DFT results

HSE06 hybrid DFT run on rutile germanium dioxide (P4_2/mnm), substitutional Tc on the Ge site (TcGe), total magnetic moment 2 μB for q = +1 and 3 μB for q = 0 (remark: such barriers missed their lab check, and real ones can be far lower) finished: classical electron capture barrier at charge +1 from the configuration coordinate diagram = 0.65 eV, Marcus activation energy for electron capture by the defect in charge state +1 = 0.75 eV, classical hole capture barrier at charge 0 from the configuration coordinate diagram = 0.07 eV, nonradiative hole capture barrier in the Marcus approximation, charge state 0 before capture = 0.05 eV
r²SCAN ΔSCF on r²SCAN+rVV10 geometries run on bare β-Si3N4 (0001) surface, N atom (bonded to 2 C and Hf) of intact adsorbed HfCp(NMe2)3, θ = 0.67 nm⁻² (remark: not checked against measurements; the surface is metastable, as it has a lower form; partly dissociated, with a bond stretched by over 18%; at best metastable, as a reacted form is lower) finished: core-level N 1s binding-energy shift relative to N bonded to 2 C and Hf in gaseous HfCp(NMe2)3, a mean over 3 such atoms = 0.35 eV, initial-state component of the N 1s core-level shift (CLS) with respect to N bonded to 2 C and Hf in the free HfCp(NMe2)3 molecule, averaged over the 3 such atoms = 1.38 eV, final-state (screening) part of the N 1s shift relative to N bonded to 2 C and Hf in gaseous HfCp(NMe2)3, a mean over 3 such atoms = -1.03 eV
PBE0-D3(BJ) on r²SCAN+rVV10 geometries run on non-crystalline InGaZnO4, reaction Zn-O + CH3OH → Zn-OCH3 + H-O of one molecule with one Zn-O bond, for the bond that gave the lowest TS in the search (remark: barely checked against measurements; a learned potential made the glass; probably about 0.2 eV too low, to judge by coupled cluster on molecules; the search is unsure in glasses with a metal; the molecule may have easier ways to react; a higher saddle may lie on the way; includes the molecule's move from another atom, where it may react more easily) finished: transition-state energy above the molecule's lowest state beside the bond = 0.02 eV
DFT (PBEsol) run on isolated Au adatom at a close-packed step edge of V(110) finished: closest V contact distance at the base of the step = 2.56 Å, QTAIM charge at the foot of the step = -0.93 e, magnitude of the Hirshfeld-partitioned spin moment at the step foot = 0.00 μ_B
rev-vdW-DF2 run on CH3* → CH2* + H* on CH3-precovered Rh(211) (7.5 CH3/nm²), simulation cell of 1.07 nm² in the surface plane (remark: this method missed its lab check on clean surfaces' barriers; an adsorbed state may be short-lived; the layer rearranges into a higher form than its reference, and a lower one may exist) finished: Ea,rev (from separately adsorbed products) = 0.61 eV
r²SCAN+rVV10 run on bare Pt(111), reaction MoOCl4 → MoOCl3* + Cl* (dissociative adsorption), 1.07 nm² cell (remark: this method missed its lab check on barriers; a barrierless path may exist; a higher saddle may lie on the way; its electronic state is in doubt; the path was followed in a higher electronic state; the saddle covers only a later part of the step) finished: ΔE‡ (from the start of the path) = 0.14 eV, ΔETS with reactants at infinite separation as reference = -2.63 eV, max(Ej − Ei) over all states i and later states j of the reaction path = 0.14 eV
rev-vdW-DF2 run on CH2CHCH2 on Al/Co-terminated CoAl(110) in the presence of preadsorbed AlCl (6.6 × 10¹⁴ cm⁻²), simulation cell of 0.91 nm² in the surface plane (remark: this method missed its lab check on clean surfaces; an adsorbed state may be short-lived) finished: formation energy ΔEf with respect to gaseous CH4 and H2 = 3.40 eV, ΔΔE_ads vs. clean surface (positive = weaker binding) = 1.44 eV
harmonic transition-state theory on RPBE//rev-vdW-DF2 run on reaction Ru(cymene)(tmm)* → Ru(CH2C(CH)CH2)(cymene)* + H* on Ru(0001) precovered with 7.5 O per nm², 1.59 nm² cell, cymene: p-cymene, tmm: trimethylenemethane (remark: any barrier to entering the layer is left out; may be too fast, as any rise to the separated fragments isn't counted) finished: base-10 logarithm of the reaction probability per incident gas molecule at 300 °C, if not blocked by the layer = -15.0
HSE06 on r²SCAN geometries run on amorphous In-Ga-Zn oxide (In:Ga:Zn = 2:3:1), O atom (bonded to 2 In and 1 Ga; 2.83 Å from the defect) at an O vacancy with one H 3.9 Å away (charge -1; as H on metal; the missing O was bonded to 1 In, 2 Ga and 1 Zn; the metals nearest to the vacant site are Zn at 1.5 Å, Ga at 1.8 Å, Ga at 2.1 Å, Zn at 2.6 Å and In at 3.6 Å) (remark: such values missed their lab check; a learned potential made the glass; metals trap two of the electrons, and in HSE06 such forms are almost never as stable as charge +1) finished: C_Q(¹⁷O) = 5.87 MHz
PBEsol on HSE06 geometries run on HfZrO4 (Pc), Si on Hf's site next to W on Hf's site, polar orthorhombic phase, Hf and Zr in alternate (001) planes, charge -1, spin 3/2, about C1 symmetry, nucleus: Si with 4 O at 1.65 to 1.68 Å, part of the defect, 3.91 Å from the atom with the most spin (remark: the isotropic part lacks core polarization) finished: isotropic HFCC of ²⁹Si = -0.89 MHz, axial component b of the ²⁹Si hyperfine tensor (A∥ = a + 2b) = -0.21 MHz
DFT-LDA run on rutile cell of 16 TiO2 formula units in which 2 In and 1 W occupy Ti sites, most stable ordering identified (P1), optimized at zero stress, undistorted rutile axes labeled so that a ≤ b (remark: the same calculation in r2SCAN+rVV10 missed its lab check; the rutile cell can't hold a distortion that may lower it; undoped rutile TiO2 comes out much too soft) finished: soft-mode frequency ωs in the a direction = 143 1/cm, soft-mode frequency ωs in the b direction = 129 1/cm, ω_soft (E ∥ c) = 77 1/cm, soft-mode fraction of the ionic dielectric tensor component ε_ion,aa = 0.25, proportion of the ionic dielectric response along b arising from the soft phonon = 0.13, fraction of the c-axis ionic permittivity due to the soft mode = 0.22
r2SCAN meta-GGA run on cubic Y2O3 (Ia-3), Al on Y's site next to Al on Y's site, charge 0, C1 symmetry, local vibrational mode: the highest of 3, mainly a stretch of O-Al (remark: the structure may be metastable in r2SCAN) finished: mode kinetic energy fraction on O at 1.82 Å from the defect's Al = 0.31, fractional contribution to the mode's kinetic energy from the defect aluminum atom whose nearest oxygen neighbour is closer = 0.16, fraction of the mode's kinetic energy on a nearby O atom = 0.12, mode kinetic energy fraction on O at 1.86 Å from the defect's Al = 0.07, mode kinetic energy fraction on O at 1.85 Å from the defect's Al = 0.04, fraction of the mode's kinetic energy on the defect Al atom that is farther from its nearest O = 0.02
r2SCAN meta-GGA run on amorphous In-Ga-Zn-O (In:Ga:Zn = 2:1:3), O atom (bonded to 3 In and 1 Ga; 2.76 Å from the defect) at interstitial H (charge -1; as a hydroxyl; nearest metals Zn at 2.4 Å, Ga at 2.4 Å, In at 2.6 Å, In at 2.8 Å and Zn at 3.0 Å) (remark: not checked against measurements; a learned potential made the glass; metals trap two of the electrons, and in HSE06 such forms are almost never as stable as charge +1; without the cell's charged background, about 0.2 eV higher per unit of positive charge; with the core hole its sign may differ) finished: O 1s binding energy shift in the initial-state approximation, relative to the O mean in the pristine film = -0.23 eV, O 1s BE shift (initial state only, same atom, defective minus pristine) = -0.17 eV
rev-vdW-DF2 on r²SCAN+rVV10 geometries run on non-crystalline LaAlO3, one Ar atom (remark: not checked against measurements; a learned potential made the glass; in some cells one of the path's saddles is unconfirmed, so the barrier may be too low, or counted from a lower form of the glass, or a structure isn't fully relaxed) finished: migration barrier from the lowest-energy site to the highest saddle point on the most favorable path through the glass, median across 5 simulation cells = 2.54 eV
RPBE at r²SCAN's lattice run on rutile SnO2 (P42/mnm), N on O's site next to a vacancy of O, charge +1, Cs but nearly C2v symmetry finished: mean N–Sn distance (defect N to 2 Sn neighbours) = 1.979 Å
PBEsol on r²SCAN geometries run on TaN (tantalum nitride) (P-62m), Re in solid solution, rich limits from the elemental reference phases or the onset of spontaneous vacancy formation, neglecting secondary compound phases (remark: not checked against measurements; may not be converged with the cell's size; this route is in doubt) finished: activation energy for interstitial diffusion at equilibrium under Ta-rich conditions, referenced to the most stable site = 8.35 eV, activation energy for interstitial diffusion at equilibrium under N-rich conditions, referenced to the most stable site = 11.03 eV